Ag2MnSnSe4 (space group Pmn2_1) by r2SCAN+rVV10 (remark: may be too low, without LO-TO splitting) -> phonon cutoff frequency 250 cm⁻¹
beta-K2SO4-type Tl2SeO4 by r2SCAN -> phonon cutoff frequency 883 cm⁻¹, highest zone-centre LO frequency 883 cm⁻¹, phonon band center 278 cm⁻¹, θ_D (from mean phonon frequency) 533 K, widest phononic band gap 386 cm⁻¹, zero-point energy correction 51.6 meV per atom
CuScHfSe4 (space group Imma), holes in the valence band by HSE06 with spin–orbit coupling -> peak relaxation-time-normalized power factor at room temperature with S at least 100 μV K⁻¹ in absolute value 4.7 ×10¹⁰ W/(m K² s), peak relaxation-time-normalized power factor at 900 K with S at least 100 μV K⁻¹ in absolute value 29 ×10¹⁰ W/(m K² s)
AgMnSnSe4 (space group Imma) by r2SCAN -> F_vib including zero-point energy at 50 K 23 meV per atom, F_vib including zero-point energy at 100 K 17 meV per atom, F_vib including zero-point energy at 200 K -8 meV per atom, F_vib including zero-point energy at 298 K -44 meV per atom, F_vib including zero-point energy at 600 K -199 meV per atom, F_vib including zero-point energy at 1000 K -465 meV per atom
YBO3 (space group P-1) by r2SCAN -> isochoric specific heat capacity (298 K) 0.547 kJ/(kg K)
K3VO4 (space group I-42m) by r2SCAN -> effective e_33 along the optimum direction 0.49 C/m2, largest longitudinal piezoelectric modulus d 25.5 pC/N, largest shear piezoelectric strain coefficient 60.8 pC/N, absolute value of the hydrostatic piezoelectric charge coefficient 0.0 pC/N, maximum g_33 over all directions 356 mV m/N, maximum thickness-mode electromechanical coupling coefficient k_t² 8.3 %
Ca3Al3N5 (space group P-1), at 600 K by r2SCAN -> lattice contribution to the thermal conductivity along a within one grain of size 100 nm 2.9 W/(m K), κ_L ∥ b (within one 100 nm grain) 2.4 W/(m K), κ_L along c in a single 100 nm grain 2.8 W/(m K)
LiHoS2 (space group R-3m), holes in the valence band by r2SCAN with spin–orbit coupling -> (S²σ/τ)_max at room temperature 9.3 ×10¹⁰ W/(m K² s), (S²σ/τ)_max at T = 600 K 27 ×10¹⁰ W/(m K² s), (S²σ/τ)_max at T = 900 K 53 ×10¹⁰ W/(m K² s)
LiPr2(CN2)2F3 (space group C2/c) by r2SCAN -> 1D u_rms(Li) at 0 K 0.103 Å, 1D u_rms(Pr) at 0 K 0.032 Å, 1D u_rms(C) at 0 K 0.056 Å, 1D u_rms(N) at 0 K 0.063 Å, 1D u_rms(F) at 0 K 0.061 Å
WSe2 (space group P-6m2), electrons by r2SCAN with spin–orbit coupling (remark: The undoped crystal's own electrons and holes change the coefficient by 10 μV/K or more up to 10¹⁸ per cm³ at 900 K, and the second set's often at heavier doping and lower temperature too. Those values hang on the gap, and on giving electrons and holes the same relaxation time. r2SCAN usually makes a gap too narrow. HSE06 gives these bands a gap of 1.42 eV) -> 600 K Seebeck coefficient when doped to 1e+18 carriers per cubic centimeter -650 μV K⁻¹, 600 K Seebeck coefficient when doped to 1e+19 carriers per cubic centimeter -453 μV K⁻¹, 600 K Seebeck coefficient when doped to 1e+20 carriers per cubic centimeter -267 μV K⁻¹, 600 K Seebeck coefficient when doped to 1e+21 carriers per cubic centimeter -125 μV K⁻¹
BaSbBr (space group P21/m) by r2SCAN+rVV10 -> 1D u_rms(Ba) at 0 K 0.040 Å, 1D u_rms(Sb) at 0 K 0.041 Å, 1D u_rms(Br) at 0 K 0.050 Å
Cu2CrS4 (space group P-42m), evaluated at temperature T = 300 K by r2SCAN+rVV10 -> lattice thermal conductivity along the a axis 12 W/(m K), κ_L along b 12 W/(m K), c-axis lattice thermal conductivity 1.9 W/(m K)
BaCaMgP2 (space group Cmc2_1) by HSE06 with spin–orbit coupling -> number density of carriers of each sign without doping at 900 K 1e+16 cm^-3
La3YS6 (space group R-3), evaluated at temperature T = 600 K by r2SCAN+rVV10 -> lattice contribution to the thermal conductivity along a within one grain of size 100 nm 1.4 W/(m K), κ_L ∥ b (within one 100 nm grain) 1.4 W/(m K), κ_L along c in a single 100 nm grain 1.2 W/(m K)
GaAlO3 (space group R32) by r2SCAN -> temperature coefficient of the valence band edge at room temperature (fixed lattice) 0.29 meV/K, zero-point renormalization of the valence band maximum at fixed lattice parameters 345 meV, valence band edge shift at room temperature (fixed lattice) 385 meV
Ca4AsNTe (space group Cmcm), evaluated at temperature T = 300 K by r2SCAN+rVV10 -> lattice thermal conductivity (k_L) 1.8 W/(m K), lattice thermal conductivity κ_l in the absence of isotopic disorder 1.8 W/(m K), κ_lat (grain size 100 nm) 1.4 W/(m K), lattice thermal diffusivity 1.1 mm²/s, ρc_v 1.56 MJ/(m³ K), heat-capacity-weighted anharmonic linewidth-to-frequency ratio in percent 4.4